Compound, Space group, System, Functional, Remark, DOS near EF (about ±0.4 eV) [states/eV per atom]
CaHgIn10, P6/mmm, -, PBEsol, -, 0.512
PtSn2, P31m, on the lattice of PtBi2, LDA, -, 0.532
ordered Ta0.5Nb0.5O2, Pmmm, "under uniaxial strain of +1% in the [010] direction, other dimensions fixed", rev-vdW-DF2, -, 0.414
Ti2TaW3Al10, P4mm, -, rSCAN, -, 0.456
hexagonal pentatantalum trisilicide, -, -, LDA, "doubtful: the average over energy may be far from the value at the Fermi level itself, and can even change the other way", 0.640
NbZr3Se8, Pmm2, on the lattice of NbMo3Se8, GFN1-xTB (tight binding), doubtful: it relaxed to a cell whose proportions differ from the given one's by over 8%, 0.841
WMoV2O8, Cmmm, -, LDA, doubtful, 0.554
NbW3S8, Pmm2, "biaxial ε∥ = +2.4%, (010) plane", LDA, -, 0.217
Re4S2SeTe5, P3m1, -, r2SCAN, -, 0.763
ordered Ta0.5Nb0.5N, P-3m1, "P-3m1 ordering, 12% unlike pairs", PBE, -, 0.184
Co3Ni2Si10, R-3m, uniaxial [1-100] strain of -3%, r2SCAN+rVV10, -, 0.209
Cd3Mn2Te5, R-3m, no spin, r2SCAN, -, 0.574